| Formula | Space group | System | Method | Result |
|---|---|---|---|---|
| Fe₃Co₂Pd (100) surface | Cmmm | 4.0 Å thick film | PBE | mean distance to the nearest neighbour 2.443 Å; distance between the film's outermost nuclei 2.434 Å; shortest distance between two atoms 2.397 Å |
| zirconium orthosilicate | - | (001) film, thickness ~8 Å, S replacing the outermost O atoms | PBEsol | mean distance to the nearest neighbour 1.840 Å; height between the outermost atoms 8.381 Å; distance from a replaced site to the nearest atom of the rest of the film 2.107 Å |
| BiSbSeTe₂ | C2/m | sheet, layer count 1 | PBE+D3(BJ) | mean distance to the nearest neighbour 2.982 Å; height between the outermost atoms 7.200 Å; lattice constant a 4.211 Å; lattice constant b 7.306 Å |
| Ge₃Si₂C (100) surface | Imm2 | 7.2 Å thick film | PBEsol | mean distance to the nearest neighbour 2.157 Å; distance between the film's outermost nuclei 6.073 Å; shortest distance between two atoms 1.828 Å |